Computed values

At the DFT-r2SCAN level, the 12 non-hydroxyl O atoms (those within 4 Å of the defect) at interstitial H (charge +1; as a hydroxyl; nearest metals Zn at 2.5 Å, In at 2.6 Å, Zn at 2.6 Å, Ga at 2.7 Å and Zn at 2.9 Å) in low-density non-crystalline InGaZnO₄ (mass density 5.53 g/cm³) (remark: not checked against measurements; a learned potential made the glass; the structure isn't a minimum in HSE06; includes a lasting rearrangement of the glass; without the cell's charged background, about 0.2 eV higher per unit of positive charge) shows a mean initial-state O 1s binding-energy shift (relative to the same atoms without the defect) of 0.14 eV.